Relaxed structures from a DFT study of Mn substituting for Al at the coincidence interface of Al-terminated θ-CuAl2(001) with TiN(001)

They can include metastable forms and reference structures, such as a clean host or a free molecule. Learned potentials proposed many of the starting structures, and made any amorphous part.

A periodic cell (Al47Cu24MnN32Ti32, net moment 3.3 μB), relaxed in r2SCAN with the first 28 atoms held:
136
Lattice="6.0007 6.0007 0 -6.0007 6.0007 0 0 0 23.5933" pbc="T T T"
N 0.002 0.001 19.098
Ti 1.493 1.511 19.114
N -2.999 3.001 19.098
N 0.002 3.002 19.076
N 3.002 3.002 19.098
Ti -4.49 4.511 19.114
Ti -1.49 4.492 19.114
Ti 1.511 4.511 19.114
N -2.999 6.002 19.076
N 0.002 6.002 19.098
N 3.002 6.002 19.076
Ti -1.508 7.493 19.114
Ti 1.493 7.511 19.114
Ti 4.493 7.493 19.114
N 0.002 9.002 19.076
Ti -1.49 10.494 19.114
Cu 0.002 0.001 21.013
Cu -2.999 3.001 21.013
Cu 3.002 3.002 21.013
Cu 0.002 6.002 21.013
Al 0.997 2.007 22.212
Al -0.994 3.996 22.212
Al -3.994 5.007 22.212
Al 2.007 5.007 22.212
Al -2.004 6.997 22.212
Al 3.997 6.997 22.212
Al 0.997 8.007 22.212
Al -0.994 9.998 22.212
Al -0.952 2.039 1.02
Al 0.96 3.954 1.017
Al -2.039 5.039 1.023
Al 3.96 5.042 1.016
Al -3.954 6.959 1.017
Al 2.045 6.96 1.02
Al -0.949 8.04 1.018
Al 0.96 9.954 1.017
Cu -2.994 2.996 2.228
Cu -5.995 5.994 2.224
Cu 0.006 5.994 2.228
Cu -2.993 8.997 2.225
Al 0.969 2.028 3.411
Al -0.958 3.959 3.422
Al -3.961 5.025 3.419
Al 2.045 5.031 3.416
Al -2.028 6.959 3.415
Al 3.966 6.955 3.413
Al 0.971 8.027 3.423
Al -0.955 9.959 3.414
Cu 0.007 5.993 4.636
Cu -2.991 8.993 4.626
Cu 3.004 8.991 4.635
Cu 0.004 11.991 4.626
Al -0.951 2.031 5.823
Al 0.965 3.948 5.822
Al -2.033 5.026 5.838
Al 3.975 5.02 5.845
Al -3.947 6.944 5.809
Al 2.054 6.944 5.835
Al -0.944 8.038 5.841
Al 0.956 9.943 5.839
Cu -5.982 5.987 7.04
Cu -2.991 8.977 7.039
Cu 0.016 5.987 7.063
Cu 3.009 8.98 7.062
Al 0.947 2.046 8.138
Al -0.948 3.943 8.169
Al -3.932 5.04 8.164
Al 2.072 5.03 8.161
Al -2.05 6.922 8.162
Al 3.96 6.921 8.157
Al 0.941 8.054 8.163
Al -0.979 9.975 8.256
Cu 0.027 0.04 9.52
Cu 2.951 2.962 9.518
Cu -0.003 5.996 9.579
Cu 2.991 8.99 9.578
Al 1.521 4.485 10.794
Mn 4.469 4.521 10.832
Al -1.582 4.569 10.763
Al 1.555 7.433 10.787
Al -4.495 7.486 10.779
Al 4.5 7.466 10.793
Al -1.398 7.663 10.755
Al 1.326 10.386 10.755
N 1.493 1.499 12.742
N -1.509 4.501 12.724
N -1.508 7.497 12.739
N 1.496 10.501 12.739
N -1.51 1.51 12.759
Ti -0.007 2.998 12.839
N 1.483 4.503 12.759
N 4.488 4.505 12.81
Ti -3.014 6.007 12.837
Ti -0.016 6.009 12.838
N 1.494 7.498 12.757
Ti -2.988 9.007 12.823
Ti -0.008 9 12.849
Ti 2.985 9.008 12.838
Ti -0.015 11.981 12.821
Ti 2.993 6 12.852
Ti 1.492 1.501 14.867
N -0.006 3.001 14.887
N 2.997 3.002 14.891
Ti -1.507 4.5 14.861
Ti 1.497 4.498 14.878
Ti 4.492 4.504 14.892
N -3.005 6 14.882
N -0.005 6 14.89
N 2.995 6 14.899
N 5.995 6 14.891
Ti -1.508 7.505 14.875
Ti 1.498 7.498 14.874
Ti 4.497 7.499 14.876
N -0.007 9.002 14.898
N 2.996 9.002 14.891
Ti 1.491 10.504 14.875
N 1.497 1.503 17.034
Ti -3.001 3.005 17.007
Ti 0 3.001 17.002
N -4.5 4.503 17.037
N -1.501 4.5 17.035
N 1.5 4.503 17.038
N 4.501 4.5 17.039
Ti -5.997 6.003 17.017
Ti -3 6 16.999
Ti -0.006 6 17.008
Ti 2.999 6.002 17.008
N -1.503 7.5 17.037
N 1.496 7.504 17.037
N 4.498 7.501 17.038
Ti -3.003 8.996 17.017
Ti 0 9.001 17.008
Cu -2.997 3.002 23.422
Cu -5.998 6.001 23.421
Cu 0.001 5.999 23.421
Cu -2.998 9.002 23.421

A slab (Al47Cu24MnN32Ti32, net moment 3.9 μB), relaxed in r2SCAN with the first 28 atoms held:
136
Lattice="6.0007 6.0007 0 -6.0007 6.0007 0 0 0 34.26" pbc="T T F"
N 0.001 3.001 12.831
N -2.999 6.002 12.831
N 3.002 6.001 12.831
N 0.001 9.002 12.831
N 0.001 0.001 12.852
Ti 1.492 1.51 12.868
N -2.999 3.001 12.852
N 3.002 3.001 12.852
Ti -4.491 4.51 12.868
Ti -1.49 4.492 12.868
Ti 1.51 4.51 12.868
N 0.001 6.001 12.852
Ti -1.508 7.493 12.868
Ti 1.492 7.511 12.868
Ti 4.493 7.492 12.868
Ti -1.49 10.493 12.868
Cu 0.001 0.001 14.768
Cu -2.999 3.001 14.768
Cu 3.002 3.001 14.768
Cu 0.001 6.001 14.768
Al 0.996 2.006 15.966
Al -0.994 3.996 15.966
Al -3.994 5.006 15.966
Al 2.007 5.006 15.966
Al -2.004 6.997 15.966
Al 3.997 6.996 15.966
Al 0.996 8.007 15.966
Al -0.994 9.997 15.966
N -1.5 1.501 6.492
N 1.5 1.501 6.493
N -4.5 4.501 6.492
N -1.499 4.501 6.492
N 1.501 4.501 6.492
N 4.501 4.501 6.492
N -1.5 7.502 6.492
N 1.501 7.501 6.493
Ti 0 0.001 6.655
Ti -3 3.001 6.654
Ti 0.001 3.001 6.653
Ti 3.001 3.001 6.655
Ti -3 6.002 6.653
Ti 0 6.001 6.655
Ti 3.001 6.001 6.653
Ti 0 9.002 6.653
N 0.001 0.001 8.642
N -3 3.001 8.642
N 0.001 3.001 8.63
N 3.001 3.001 8.642
N -3 6.001 8.63
N 0.001 6.001 8.642
N 3.001 6.001 8.63
N 0.001 9.002 8.63
Ti -1.5 1.5 8.662
Ti 1.501 1.502 8.662
Ti -4.499 4.502 8.662
Ti -1.499 4.501 8.661
Ti 1.501 4.502 8.662
Ti 4.501 4.501 8.662
Ti -1.5 7.5 8.662
Ti 1.501 7.502 8.662
Ti 0.001 3.001 10.744
Ti -2.999 6.001 10.745
Ti 3.001 6.001 10.744
Ti 0.001 9.002 10.744
Ti 0.001 0.001 10.751
N 1.5 1.502 10.802
Ti -3 3.001 10.752
Ti 3.002 3.001 10.751
N -4.498 4.503 10.803
N -1.497 4.5 10.802
N 1.503 4.503 10.803
Ti 0.001 6.002 10.752
N -1.501 7.5 10.803
N 1.499 7.503 10.802
N 4.5 7.5 10.803
N -1.498 10.5 10.802
Cu 0.002 0.002 17.17
Cu -3 3.001 17.177
Cu 2.999 3.001 17.17
Cu 0.002 6.003 17.177
Al 3.949 5.052 18.34
Al -0.957 2.05 18.354
Al 0.95 3.962 18.355
Al -2.048 5.05 18.351
Al -3.957 6.961 18.355
Al 2.041 6.964 18.359
Al -0.956 8.05 18.354
Al 0.951 9.96 18.353
Cu -3.004 3.012 19.573
Cu 2.995 3.016 19.558
Cu -0.009 6.006 19.572
Cu 5.987 6.009 19.559
Al 0.958 2.044 20.724
Al -3.975 5.057 20.744
Al -2.056 6.976 20.744
Al 0.951 8.051 20.744
Al -0.971 9.976 20.73
Al -0.971 3.974 20.758
Al 2.026 5.053 20.751
Al 3.949 6.979 20.753
Cu 2.985 3.022 21.939
Cu 5.981 6.018 21.94
Cu -3.011 3.022 21.958
Cu -0.019 6.014 21.957
Al -2.093 5.097 23.141
Al 3.929 5.075 23.117
Al -0.987 8.075 23.131
Al 0.929 9.992 23.132
Al -0.972 2.069 23.168
Al 0.935 3.974 23.167
Al -4.018 7.021 23.186
Al 2.003 7.001 23.156
Cu 3.001 3.071 24.331
Cu 5.933 6.006 24.334
Cu -0.052 6.053 24.349
Cu -3.05 3.055 24.351
Mn 0.884 2.123 25.481
Al -0.994 3.998 25.517
Al -4.018 5.122 25.501
Al 1.999 5.082 25.511
Al -2.118 7.021 25.499
Al 3.924 7.008 25.515
Al 0.898 8.105 25.512
Al -0.996 10.002 25.52
Cu 2.959 3.075 26.811
Cu 5.931 6.047 26.813
Cu -0.059 6.069 26.806
Cu 2.934 9.065 26.809
Al -0.963 2.152 27.734
Al 0.858 3.97 27.733
Al -3.975 6.982 27.682
Al 2.035 6.968 27.745
Al -2.12 5.128 27.768
Al 3.879 5.127 27.777
Al -0.985 8.14 27.758
Al 0.857 9.981 27.754

A slab (Al47Cu24MnN32Ti32, net moment 4.4 μB), relaxed in r2SCAN with the first 28 atoms held:
136
Lattice="6.0007 6.0007 0 -6.0007 6.0007 0 0 0 34.26" pbc="T T F"
N 0.001 3.001 12.831
N -2.999 6.002 12.831
N 3.002 6.001 12.831
N 0.001 9.002 12.831
N 0.001 0.001 12.852
Ti 1.492 1.51 12.868
N -2.999 3.001 12.852
N 3.002 3.001 12.852
Ti -4.491 4.51 12.868
Ti -1.49 4.492 12.868
Ti 1.51 4.51 12.868
N 0.001 6.001 12.852
Ti -1.508 7.493 12.868
Ti 1.492 7.511 12.868
Ti 4.493 7.492 12.868
Ti -1.49 10.493 12.868
Cu 0.001 0.001 14.768
Cu -2.999 3.001 14.768
Cu 3.002 3.001 14.768
Cu 0.001 6.001 14.768
Al 0.996 2.006 15.966
Al -0.994 3.996 15.966
Al -3.994 5.006 15.966
Al 2.007 5.006 15.966
Al -2.004 6.997 15.966
Al 3.997 6.996 15.966
Al 0.996 8.007 15.966
Al -0.994 9.997 15.966
N -1.499 1.501 6.492
N 1.501 1.501 6.493
N -4.499 4.501 6.492
N -1.498 4.501 6.493
N 1.502 4.501 6.492
N 4.502 4.501 6.493
N -1.499 7.502 6.492
N 1.501 7.502 6.493
Ti 0.002 0.001 6.655
Ti -2.999 3.001 6.655
Ti 0.001 3.001 6.654
Ti 3.002 3.001 6.655
Ti -2.999 6.001 6.654
Ti 0.002 6.001 6.655
Ti 3.002 6.002 6.654
Ti 0.002 9.002 6.654
N 0.001 0.001 8.643
N -2.999 3.001 8.643
N 0.001 3.001 8.63
N 3.002 3.001 8.643
N -2.999 6.001 8.63
N 0.001 6.001 8.643
N 3.002 6.001 8.63
N 0.001 9.002 8.63
Ti -1.499 1.5 8.662
Ti 1.502 1.502 8.662
Ti -4.499 4.502 8.662
Ti -1.499 4.501 8.662
Ti 1.502 4.502 8.662
Ti -1.499 7.501 8.662
Ti 1.502 7.502 8.662
Ti -1.499 10.501 8.662
Ti 0.001 3.001 10.744
Ti -2.999 6.001 10.745
Ti 3.001 6.002 10.745
Ti 0.001 9.002 10.744
Ti 0.001 0.001 10.751
N 1.5 1.502 10.803
Ti -2.999 3.001 10.752
Ti 3.002 3.001 10.751
N -4.498 4.503 10.803
N -1.497 4.5 10.802
N 1.503 4.503 10.803
Ti 0.001 6.001 10.752
N -1.501 7.5 10.803
N 1.5 7.503 10.802
N 4.5 7.5 10.803
N -1.497 10.5 10.802
Cu 0.001 0.002 17.173
Cu -3 3.002 17.175
Cu 3 3.002 17.173
Cu 0.001 6.002 17.175
Al -0.953 2.049 18.355
Al 0.953 3.959 18.356
Al -2.047 5.048 18.352
Al 3.956 5.046 18.351
Al -3.957 6.963 18.355
Al 2.043 6.962 18.356
Al -0.953 8.049 18.354
Al 0.951 9.959 18.354
Cu -0.003 0.004 19.567
Cu -3 3.007 19.569
Cu 3.001 3.006 19.567
Cu -0.003 6.005 19.569
Al 0.956 2.047 20.736
Al -0.962 3.968 20.746
Al -3.966 5.044 20.741
Al 2.035 5.047 20.739
Al -2.042 6.97 20.741
Al 3.958 6.97 20.74
Al 0.958 8.046 20.743
Al -0.961 9.968 20.746
Cu -0.005 0.014 21.952
Cu -3.007 3.008 21.954
Cu 2.991 3.012 21.951
Cu -0.003 6.013 21.954
Al -2.037 5.043 23.148
Al 3.958 5.05 23.144
Al -3.964 6.97 23.14
Al -0.961 8.058 23.146
Al 0.95 9.967 23.148
Al -0.97 2.05 23.152
Al 0.956 3.976 23.153
Al 2.037 6.97 23.159
Cu 0.001 0.013 24.346
Cu 2.995 3.005 24.344
Cu 0.006 6.014 24.351
Cu 2.996 9.003 24.353
Al 0.928 2.079 25.516
Al -0.963 3.974 25.523
Al -3.945 5.057 25.494
Al 2.061 5.059 25.528
Al 3.95 6.947 25.533
Al -2.053 6.952 25.492
Al 0.941 8.069 25.542
Al -0.986 9.996 25.541
Cu 0.02 0.056 26.79
Cu 2.95 2.986 26.786
Cu -0.011 6.045 26.813
Cu 2.969 9.019 26.817
Al -3.879 6.886 27.724
Al -0.967 8.125 27.742
Al 0.881 9.97 27.74
Al -0.95 2.099 27.789
Al 0.924 3.975 27.796
Al -2.032 5.044 27.798
Al 2.138 6.869 27.771
Mn 3.992 5.01 27.906

A slab (Al47Cu24MnN32Ti32, net moment 4.4 μB), relaxed in r2SCAN with the first 28 atoms held:
136
Lattice="6.0007 6.0007 0 -6.0007 6.0007 0 0 0 34.26" pbc="T T F"
N 0.001 3.001 12.831
N -2.999 6.002 12.831
N 3.002 6.001 12.831
N 0.001 9.002 12.831
N 0.001 0.001 12.852
Ti 1.492 1.51 12.868
N -2.999 3.001 12.852
N 3.002 3.001 12.852
Ti -4.491 4.51 12.868
Ti -1.49 4.492 12.868
Ti 1.51 4.51 12.868
N 0.001 6.001 12.852
Ti -1.508 7.493 12.868
Ti 1.492 7.511 12.868
Ti 4.493 7.492 12.868
Ti -1.49 10.493 12.868
Cu 0.001 0.001 14.768
Cu -2.999 3.001 14.768
Cu 3.002 3.001 14.768
Cu 0.001 6.001 14.768
Al 0.996 2.006 15.966
Al -0.994 3.996 15.966
Al -3.994 5.006 15.966
Al 2.007 5.006 15.966
Al -2.004 6.997 15.966
Al 3.997 6.996 15.966
Al 0.996 8.007 15.966
Al -0.994 9.997 15.966
N -1.499 1.501 6.492
N 1.501 1.501 6.493
N -4.499 4.501 6.492
N -1.499 4.501 6.493
N 1.502 4.501 6.492
N 4.502 4.501 6.493
N -1.499 7.502 6.492
N 1.501 7.502 6.493
Ti 0.001 0.001 6.655
Ti -2.999 3.001 6.655
Ti 0.001 3.001 6.654
Ti 3.002 3.001 6.655
Ti -2.999 6.001 6.654
Ti 0.001 6.001 6.655
Ti 3.001 6.001 6.654
Ti 0.001 9.002 6.654
N 0.001 0.001 8.643
N -2.999 3.001 8.643
N 0.001 3.001 8.63
N 3.002 3.001 8.643
N -2.999 6.001 8.63
N 0.001 6.001 8.642
N 3.001 6.001 8.63
N 0.001 9.002 8.63
Ti -1.499 1.5 8.662
Ti 1.501 1.502 8.662
Ti -4.499 4.502 8.662
Ti -1.499 4.501 8.662
Ti 1.502 4.502 8.662
Ti -1.499 7.501 8.662
Ti 1.501 7.502 8.662
Ti -1.499 10.501 8.662
Ti 0.001 3.001 10.744
Ti -2.999 6.001 10.745
Ti 3.001 6.001 10.745
Ti 0.001 9.002 10.744
Ti 0.001 0.001 10.751
N 1.5 1.502 10.803
Ti -2.999 3.001 10.752
Ti 3.002 3.001 10.751
N -4.498 4.503 10.803
N -1.497 4.5 10.802
N 1.503 4.503 10.803
Ti 0.001 6.001 10.752
N -1.501 7.5 10.803
N 1.5 7.503 10.802
N 4.5 7.5 10.803
N -1.497 10.5 10.802
Cu 0.001 0.002 17.174
Cu -3 3.002 17.176
Cu 3 3.002 17.172
Cu 0.001 6.002 17.174
Al -0.953 2.048 18.357
Al 0.954 3.958 18.355
Al -2.047 5.048 18.352
Al 3.956 5.046 18.352
Al -3.958 6.963 18.355
Al 2.044 6.961 18.355
Al -0.953 8.049 18.352
Al 0.951 9.958 18.356
Cu -0.003 0.003 19.569
Cu -3.001 3.006 19.571
Cu 3.001 3.006 19.565
Cu -0.003 6.003 19.567
Al 0.956 2.046 20.736
Al -0.963 3.966 20.746
Al -3.966 5.043 20.746
Al 2.036 5.048 20.737
Al -2.043 6.97 20.737
Al 3.959 6.97 20.743
Al 0.959 8.046 20.744
Al -0.961 9.969 20.746
Cu 2.992 3.011 21.947
Cu -0.003 6.012 21.95
Cu -0.004 0.013 21.954
Cu -3.007 3.006 21.959
Al 0.954 3.973 23.147
Al -2.039 5.04 23.148
Al 3.96 5.051 23.145
Al -3.963 6.968 23.139
Al -0.957 8.061 23.139
Al -0.971 2.047 23.159
Al 2.039 6.97 23.159
Al 0.955 9.969 23.155
Cu 2.999 3.005 24.337
Cu 0.006 6.015 24.341
Cu 0.004 0.014 24.352
Cu 3 9 24.364
Al 0.935 2.083 25.513
Al -0.956 3.978 25.519
Al -3.946 5.05 25.505
Al 2.064 5.062 25.511
Al -2.055 6.948 25.483
Al 0.944 8.07 25.542
Al -0.979 9.997 25.54
Al 3.956 6.947 25.553
Cu 0.022 0.06 26.802
Cu 2.957 2.986 26.772
Cu -0.017 6.048 26.794
Cu 2.975 9.009 26.837
Al -3.871 6.888 27.724
Al -0.974 8.115 27.741
Al 0.874 9.962 27.745
Al -0.888 2.154 27.768
Al 0.983 4.035 27.82
Al -2.026 5.045 27.796
Al 2.121 6.854 27.772
Mn 3.986 5.002 27.902

A slab (Al47Cu24MnN32Ti32, net moment 4.2 μB), relaxed in r2SCAN with the first 28 atoms held:
136
Lattice="6.0007 6.0007 0 -6.0007 6.0007 0 0 0 34.26" pbc="T T F"
N 0.001 3.001 12.831
N -2.999 6.002 12.831
N 3.002 6.001 12.831
N 0.001 9.002 12.831
N 0.001 0.001 12.852
Ti 1.492 1.51 12.868
N -2.999 3.001 12.852
N 3.002 3.001 12.852
Ti -4.491 4.51 12.868
Ti -1.49 4.492 12.868
Ti 1.51 4.51 12.868
N 0.001 6.001 12.852
Ti -1.508 7.493 12.868
Ti 1.492 7.511 12.868
Ti 4.493 7.492 12.868
Ti -1.49 10.493 12.868
Cu 0.001 0.001 14.768
Cu -2.999 3.001 14.768
Cu 3.002 3.001 14.768
Cu 0.001 6.001 14.768
Al 0.996 2.006 15.966
Al -0.994 3.996 15.966
Al -3.994 5.006 15.966
Al 2.007 5.006 15.966
Al -2.004 6.997 15.966
Al 3.997 6.996 15.966
Al 0.996 8.007 15.966
Al -0.994 9.997 15.966
Mn -1.496 10.5 4.518
N -1.499 1.52 6.518
N 1.502 1.501 6.489
N -4.479 4.501 6.518
N -1.498 4.501 6.501
N 1.482 4.502 6.518
N 4.502 4.502 6.512
N -1.499 7.483 6.518
N 1.502 7.501 6.487
Ti -5.958 6.042 6.608
Ti 2.956 6.045 6.614
Ti -3.039 8.961 6.608
Ti 0.048 8.957 6.613
Ti -2.981 3.019 6.662
Ti -0.017 3.019 6.66
Ti -2.979 5.982 6.66
Ti -0.017 5.984 6.662
N 0.001 0 8.631
N -2.998 3.002 8.646
N 0 3.002 8.634
N 3.003 3.001 8.631
N -2.997 6 8.634
N 0.001 6 8.646
N 3.002 6.001 8.621
N 0.002 9.002 8.621
Ti -1.498 10.501 8.587
Ti 1.501 1.501 8.665
Ti -1.498 4.5 8.679
Ti 1.534 4.499 8.663
Ti -1.501 7.534 8.663
Ti 1.501 7.503 8.664
Ti 4.504 7.468 8.663
Ti 1.47 10.505 8.663
Ti -0.003 3.005 10.745
Ti -2.995 5.997 10.745
Ti 2.996 6.006 10.749
Ti 0.007 8.997 10.748
N -1.5 1.5 10.803
N 1.5 1.502 10.799
Ti -2.996 3.005 10.754
Ti 3 3 10.758
N -4.496 4.503 10.803
N -1.497 4.5 10.809
N 1.502 4.502 10.803
Ti -5.997 6.002 10.758
Ti -0.002 5.998 10.754
N -1.501 7.499 10.803
N 1.5 7.503 10.8
N -1.497 10.5 10.796
Cu 0.001 0 17.173
Cu -2.999 3 17.176
Cu 3.002 3.001 17.173
Cu 0.002 6 17.176
Al -0.953 2.045 18.357
Al 0.954 3.954 18.357
Al -2.045 5.044 18.355
Al 3.961 5.039 18.358
Al -3.955 6.958 18.355
Al 2.043 6.959 18.359
Al -0.951 8.045 18.356
Al 0.953 9.955 18.355
Cu -2.999 3.002 19.568
Cu -5.999 6.001 19.566
Cu -0.001 5.999 19.569
Cu -2.999 8.999 19.568
Al 0.967 2.033 20.746
Al -0.956 3.957 20.747
Al -3.963 5.035 20.746
Al 2.036 5.035 20.744
Al -2.037 6.962 20.747
Al 3.964 6.963 20.742
Al -0.954 9.958 20.74
Al 0.963 8.036 20.758
Cu -2.995 3.001 21.955
Cu -0.003 5.996 21.957
Cu -2.997 8.999 21.955
Cu 0.002 11.998 21.953
Al -0.958 2.035 23.142
Al 0.966 3.959 23.145
Al 3.97 5.031 23.148
Al -2.036 5.034 23.166
Al -3.955 6.955 23.154
Al 2.045 6.954 23.154
Al -0.947 8.044 23.155
Al 0.956 9.946 23.151
Cu 0.003 11.988 24.348
Cu 0.018 5.995 24.36
Cu -2.988 8.997 24.351
Cu 3.004 8.985 24.357
Al 0.939 2.056 25.501
Al -0.957 3.955 25.532
Al -3.948 5.041 25.505
Al 2.077 5.037 25.49
Al -2.041 6.95 25.506
Al 3.965 6.924 25.482
Al 0.935 8.065 25.528
Al -1.013 10.012 25.621
Cu 0.015 0.029 26.79
Cu 2.965 2.983 26.793
Cu 0.019 6.022 26.829
Cu 2.977 8.991 26.822
Al 2.28 6.734 27.663
Al -0.941 2.071 27.773
Al 0.909 3.917 27.765
Al -2.065 5.071 27.784
Al -3.929 6.925 27.785
Al -0.944 8.1 27.762
Al 0.896 9.938 27.757
